Computed values

crystal  space group  functional  remark  top zone-centre optical mode [cm^-1]
HgTlInSnBr4  Cm  r2SCAN  without LO-TO splitting  129